Calculated properties

Crystal, Symmetry, Case, Theory, Remark, Result
MnFe2Ge3, Cmmm, -, r²SCAN, -, density of states within about 0.2 eV of the Fermi level 0.512 states/eV per atom; spin polarisation near the Fermi level 29.78 %; shear modulus (Hill average) 72.05 GPa; Young's modulus (Hill average) 178.9 GPa; largest spin moment on one atom 2.730 μB; Poisson's ratio (Hill average) 0.241
trigonal HfTaZr, "P3m1, no. 156", -, GGA-PBEsol, -, density of states within about 0.2 eV of the Fermi level 1.317 states/eV per atom; mean Fermi velocity 2.786 10⁵ m/s
cubic Mg2Ga6N, "Fm-3m, no. 225", -, rMS-RPBEl, doubtful, density of states within about 0.2 eV of the Fermi level 0.334 states/eV per atom
tetragonal Ti4FePd3, "P4/mmm, no. 123", -, r²SCAN, -, density of states within about 0.2 eV of the Fermi level 0.948 states/eV per atom
monoclinic CoNi2PdGe4, "Pm, no. 6", lattice parameters set to CoPt2PdGe4 values, r²SCAN, -, density of states within about 0.2 eV of the Fermi level 0.382 states/eV per atom
monoclinic Hf2VTe6, "C2/m, no. 12", -, r2SCAN+D3(BJ), -, density of states within about 0.2 eV of the Fermi level 0.334 states/eV per atom; spin polarisation near the Fermi level 47.45 %; largest spin moment on one atom 1.726 μB
Mg4HgTe5, R-3m, at 1 GPa, HSE, -, density of states within about 0.2 eV of the Fermi level 0.113 states/eV per atom
Nb6MnMg, Pm-3, -2.4% uniaxial strain along [111], r²SCAN, "doubtful: the average over energy may be far from the value at the Fermi level itself, and can even change the other way", density of states within about 0.2 eV of the Fermi level 0.701 states/eV per atom
cubic TiCo7, "Fm-3m, no. 225", (001) plane strained biaxially by -2.25%, LDA, -, "density of states within about 0.2 eV of the Fermi level 1.334 states/eV per atom; spin polarisation near the Fermi level -26.34 %; largest spin moment on one atom 1.260 μB; energy relative to the unstrained cell 10.43 meV/atom; mean in-plane stress, positive in tension -7.068 GPa"
rhombohedral Hf5Al2N3, "R-3m, no. 166", +1% axial strain in the [11-20] direction, r²SCAN, -, "density of states within about 0.2 eV of the Fermi level 0.316 states/eV per atom; energy relative to the unstrained cell 1.403 meV/atom; uniaxial stress, positive in tension 3.052 GPa"
LaCoIn5, P4/mmm, +1.5% shear strain between [100] and [001], TM, -, density of states within about 0.2 eV of the Fermi level 0.396 states/eV per atom
monoclinic Cu7Sn3, "C2/m, no. 12", "[001] axis strained by +3%, remaining dimensions unchanged", vdW-DF2, -, density of states within about 0.2 eV of the Fermi level 0.319 states/eV per atom
monoclinic PbSn2ZnS4, "P2/m, no. 10", -, vdW-DF-C09, -, density of states within about 0.2 eV of the Fermi level 0.059 states/eV per atom
BaAgAlGa2, Imm2, -, GGA-PBEsol, -, density of states within about 0.2 eV of the Fermi level 0.415 states/eV per atom
orthorhombic Ti2Cu3Al, "Cmmm, no. 65", -, BEEF-vdW, -, density of states within about 0.2 eV of the Fermi level 0.722 states/eV per atom; spin polarisation near the Fermi level 8.27 %; largest spin moment on one atom 0.548 μB
CaMoF6, Fm-3m, -, LDA, -, density of states within about 0.2 eV of the Fermi level 0.920 states/eV per atom; spin polarisation near the Fermi level 100 %; largest spin moment on one atom 1.619 μB
cubic Cs2KTiF6, "Fm-3m, no. 225", (111) plane strained biaxially by -2.25%, optB86b-vdW+SOC, "doubtful: the cells may be in different spin or electronic states, so their differences needn't come from the stated change", density of states within about 0.2 eV of the Fermi level 0.661 states/eV per atom
tetragonal LuNb2Al4, "I4/mmm, no. 139", -, LDA+U, -, density of states within about 0.2 eV of the Fermi level 0.499 states/eV per atom
trigonal Ni2InCuSn4, "P-3m1, no. 164", -, LAK, -, density of states within about 0.2 eV of the Fermi level 0.394 states/eV per atom
trigonal Hf2NbSe2Te4, "P3m1, no. 156", "ε_biax = +4.5% in the (0001) plane, all other strains zero", rev-vdW-DF2, -, "density of states within about 0.2 eV of the Fermi level 0.434 states/eV per atom; energy relative to the unstrained cell 33.88 meV/atom; mean in-plane stress, positive in tension 4.107 GPa"
Mg2Ni2Al, Immm, +2.25% shear strain between [001] and [100], GGA-PBEsol, -, density of states within about 0.2 eV of the Fermi level 0.443 states/eV per atom; energy relative to the unstrained cell 1.175 meV/atom; shear stress 1.093 GPa
ZnGa2GeO6, P-6m2, -, GGA-PBEsol, -, density of states within about 0.2 eV of the Fermi level 0.074 states/eV per atom
hexagonal platinum monogermanide, "P-6m2, no. 187", -, GGA-PBEsol, -, density of states within about 0.2 eV of the Fermi level 0.197 states/eV per atom; mean Fermi velocity 5.006 10⁵ m/s
CaAg6Ge2, P4/mmm, -, HSE, -, density of states within about 0.2 eV of the Fermi level 0.230 states/eV per atom
PdS2, Pnnm, -, HSE, -, density of states within about 0.2 eV of the Fermi level 0.359 states/eV per atom
tetragonal NbW4Mo5, "P4/mmm, no. 123", -, GAM, doubtful, density of states within about 0.2 eV of the Fermi level 0.548 states/eV per atom
monoclinic BaAg2PbSSe3, "Cm, no. 8", lattice parameters set to BaAg2GeSSe3 values, LDA, -, density of states within about 0.2 eV of the Fermi level 0.561 states/eV per atom
cubic RhNi7, "Fm-3m, no. 225", (001) plane strained biaxially by -1.6%, r²SCAN, -, "density of states within about 0.2 eV of the Fermi level 1.193 states/eV per atom; spin polarisation near the Fermi level -74.15 %; largest spin moment on one atom 0.876 μB; orbital moment of the most magnetic element 0.052 μB; energy relative to the unstrained cell 5.520 meV/atom; mean in-plane stress, positive in tension -5.250 GPa"
monoclinic La4SnAsTe2, "P2/m, no. 10", -, r2SCAN+SOC, -, density of states within about 0.2 eV of the Fermi level 0.337 states/eV per atom
trigonal Nb2WS4Te2, "P3m1, no. 156", -, r2SCAN+D3(BJ), -, density of states within about 0.2 eV of the Fermi level 0.818 states/eV per atom
CaAu2, P6/mmm, -, HSE, -, density of states within about 0.2 eV of the Fermi level 0.266 states/eV per atom
monoclinic Ba3MoSe6, "C2/m, no. 12", -, LDA, -, density of states within about 0.2 eV of the Fermi level 0.404 states/eV per atom